DFT results

crystal	symmetry	theory	wire-grid extinction ratio at 248 nm [dB]	wire-grid transmittance at 248 nm [%]
Li4Cu2Te2Se	P-3m1, No. 164	Meep, on r2SCAN+D4 with the gap of HSE06	43.5	42